Simulation summary

optB88-vdW//rev-vdW-DF2 gives the reaction TiNI* + H* → TiN* + HI* on N/Ti-terminated TiN(100) (remark: this method puts whole depositions too far uphill) a reaction energy (each species adsorbed separately) of 2.30 eV.

optB88-vdW//rev-vdW-DF2 predicts that SiFI2(ads) → SiI2(ads) + F(ads) on NiSi(111) with mixed Ni/Si termination (remark: the same calculation in rev-vdW-DF2 missed its lab check; no saddle was found on the path) has an energy of the proposed path's top above the adsorbed reactant of 0.50 eV.

HSE06//r2SCAN+rVV10 gives HCl/GaN(10-10) (4.1 molecules nm⁻² adsorbed on the clean surface) (0.99 nm² slab cell) a shift of the vacuum level from the unmodified surface (against the potential deep in the slab) of 1.48 eV.

r2SCAN+rVV10 gives the reaction BuCHCH2 → C6H11* + H* (by C-H scission; BuCHCH2 = 1-hexene) on bare Cu(111) (0.88 nm² cell) (remark: not checked against measurements) a reaction energy (from the separated reactants to the adsorbed products, with the surface annealed) of -0.73 eV.

r2SCAN+rVV10//rev-vdW-DF2 predicts that SiCl* → Cl* + Si* on Co/Si-terminated CoSi(100) (remark: not checked against measurements; the slab's lower magnetic state isn't used) has a reaction energy (each species adsorbed separately) of -0.03 eV.

HSE06 + transition-state theory with a kT/h prefactor predicts that near-interface oxygen vacancy in a-Al<sub>2</sub>O<sub>3</sub>/a-In<sub>3</sub>GaZn<sub>2</sub>O<sub>8</sub> (1.7 Å into the amorphous In3GaZn2O8 from interface 2, total charge +1, reaction: H in the O vacancy → the vacancy + H on a nearby anion) (remark: one path at one site in one model; not checked against measurements) has a log10 of the zero-point-corrected forward rate per second (at 125 °C) of -7.2, a log10 of the zero-point-corrected forward rate per second (at 400 °C) of 1.3, a log10 of the zero-point-corrected reverse rate per second (at 125 °C) of -7.0 and a log10 of the zero-point-corrected reverse rate per second (at 400 °C) of 1.3.

LAK with a full core hole on r2SCAN geometries gives an O atom (neighbours Ga at 1.87 Å (which has 4 O), Zn at 1.89 Å (4 O), In at 2.12 Å (5 O)) in low-density amorphous InGaZnO<sub>4</sub> (5.24 g/cm³) (undefected host, quenched structure no. 1, broadening width 1 eV, energies corrected to reproduce the experimental peak in ZnO) (remark: not checked against measurements; a learned potential made the glass) a peak cross-section of the O K-edge absorption (1st of 2 peaks) of 0.93 Mb and a peak cross-section of the O K-edge absorption (2nd of 2 peaks) of 0.83 Mb.

DFT-r2SCAN predicts that a free-standing 1.12 nm thick (110) film of Mo in Im-3m (5 atomic layers, with 7.1 N atoms/nm² adsorbed in an ordered layer on the top face, 300 K, current along [001]) (remark: not checked against measurements) has a ballistic conductance per width of 11.7 G₀/nm, a ballistic conductance per cross-sectional area of 0.812 ×10¹⁵ S/m², a ratio to the bulk's ballistic conductance per area of 0.660, a ratio to the bulk's conductivity (at the same constant relaxation time) of 0.473 and a ratio to the clean film's ballistic conductance (along the same crystal direction) of 0.597.

r2SCAN+rVV10 gives a 2-atom Ir cluster on the bare AlN(10-10) surface (energetically best arrangement flat on the substrate) a shortest Ir-Ir distance within the cluster of 2.40 Å, a shortest distance to a surface N atom of 2.01 Å, a net Bader charge on the cluster of -0.74 e, a net Hirshfeld spin moment on the cluster of 0.1 μB and an adhesion energy against the free cluster frozen in this shape (positive if bound) of 6.02 eV.

B3LYP-D4/C-PCM predicts that the second intermediate in the aqueous cleavage of the Si-O bond of SiF3-OGe(OH)3 (a cluster model of SiGe's oxide) by acid hydrolysis with H3O⁺ (3 further explicit waters, etchant at 1 mol/L, associative path; at this point: adduct) has a Si-O distance (bond to the leaving group) of 1.654 Å.

PBEsol on HSE06 geometries predicts that the H–H complex (H<sub>i</sub>–H<sub>i</sub>) in HfZrO<sub>4</sub> in Pc (polar orthorhombic phase, Hf and Zr in alternate (001) planes, charge -1, spin 1/2, about C1 symmetry, nucleus: Zr with 1 H at 2.10 Å and 7 O at 2.10 to 2.37 Å, with the most spin) (remark: hardly checked against measurements for such a metal; this charge is never the stable one; much of the isotropic part may be the PAW potential's error; the isotropic part is numerically unsure by about 3 MHz; the orbital term is left out, and may be large; the isotropic part lacks core polarization) has an isotropic ⁹¹Zr hyperfine coupling a of 20.1 MHz.

a collision-limit estimate on ωB97M-V//PBE0-D3(BJ) gives the gas-phase reaction Ir(MeCp)(CO)2 → Ir(MeCp)(CO) + CO (remark: not checked against measurements; a ground state's spin is unsure) a log10 of an upper bound on the high-pressure rate constant in s⁻¹ (200 °C) of -11.2, a log10 of an upper bound on the high-pressure rate constant in s⁻¹ (300 °C) of -6.0 and a log10 of an upper bound on the high-pressure rate constant in s⁻¹ (400 °C) of -2.4.